Q: What does r²SCAN-D4//ωB97X-D3(BJ) give for the reaction W(NH2)(g) + e⁻ → W⁻(g) + NH2(g) (remark: not checked against measurements; a ground state's spin is unsure)?
A: The thermochemical threshold at 0 K is 2.62 eV.

Task: estimate the harmonic transition-state theory on RPBE//rev-vdW-DF2 result for the dissociation step SiH(a) → H(a) + Si(a) on PtSi(011) (Si-terminated, b < a < c).
Answer: log₁₀ of the forward rate constant kf (s⁻¹) at 200 °C 8.8, log₁₀ of the forward rate constant kf (s⁻¹) at 300 °C 9.6, log₁₀ of the forward rate constant kf (s⁻¹) at 400 °C 10.1 and log₁₀(k_−1/s⁻¹), reverse step, per site with θ = 1 for each reacting adsorbate, T = 300 °C 5.5

Task: estimate the ωB97X-D3(BJ) result for gaseous CoOBr2 (name: dibromooxocobalt).
Answer: Hirshfeld charge on Co 0.35 e, Hirshfeld charge on O -0.14 e, net charge on each Br atom from Hirshfeld population analysis -0.11 e, Hirshfeld spin population on the Co atom 1.96, Hirshfeld spin population on the O atom 0.79 and spin population (Hirshfeld) of each bromine atom 0.12

Q: What does r²SCAN+rVV10//rev-vdW-DF2 give for the reaction Mo(NH)Cl4* → MoCl4* + NH* on Mo/N-terminated β-Mo2N(001) (remark: this method puts whole depositions too far uphill; may include the slab's own magnetism)?
A: The reaction energy with each species adsorbed separately is -0.81 eV.

Task: estimate the harmonic transition-state theory on RPBE//rev-vdW-DF2 result for CH2C(OH)CHCO(a) → CH2C(O)CHCO(a) + H(a) on the Ni(111) facet.
Answer: log₁₀ of the forward rate constant kf (s⁻¹) at 200 °C 6.1, log₁₀ of the forward rate constant kf (s⁻¹) at 300 °C 7.2, log₁₀ of the forward rate constant kf (s⁻¹) at 400 °C 8.1, log₁₀(k_−1/s⁻¹), reverse step, per site with θ = 1 for each reacting adsorbate, T = 300 °C 5.9 and log10 of the reactive sticking coefficient at 300 °C -5.5

Task: estimate the HSE06 result for an O interstitial adjacent to an O interstitial in HfZrO4 [Pc] (polar orthorhombic phase, Hf and Zr in alternate (001) planes, charge -1, spin 1/2, about C1 symmetry, nucleus: Zr with 9 O at 2.04 to 2.82 Å, 2.1 Å from the atom with the most spin) (remark: this charge is never the stable one; the isotropic part is numerically unsure by about 3 MHz; the isotropic part lacks core polarization).
Answer: ⁹¹Zr isotropic hyperfine coupling constant 15.3 MHz

Q: What does r²SCAN+rVV10//rev-vdW-DF2 give for Ru(C2H4)F4* → RuF4* + C2H4* on Al-terminated RuAl(100) (remark: the same calculation in rev-vdW-DF2 missed its lab check; only an estimate, as no saddle converged)?
A: The activation energy from the adsorbed reactant is 1.19 eV.

Q: What does PBE0-D3(BJ)//ωB97X-D3(BJ) give for the gas-phase dissociative electron attachment e⁻ + Ru(CO)3(PMe3) → Ru(CO)2(PMe3)⁻ + CO (remark: not checked against measurements)?
A: The thermochemical threshold at 0 K is 0.97 eV.